Formula, Case, Theory, Remark, Reaction energy of the ligand's uptake [eV]
a-AlF3, "reaction AlI2* + F* + SiI4(g) → AlI3* + SiFI3(g) at a top Al atom (originally bonded to 5 F), 1.39 nm² surface cell", rev-vdW-DF2//r2SCAN+rVV10, not checked against measurements; a state may be metastable; one site of one small amorphous model, 0.88
a-HfF4, "reaction Hf(CH3)2* + F* + CH4(g) → Hf(CH3)3* + HF(g) at a top Hf atom (originally bonded to 6 F), 1.39 nm² surface cell", RPBE//r2SCAN+rVV10, not checked against measurements; one site of one small amorphous model, 3.06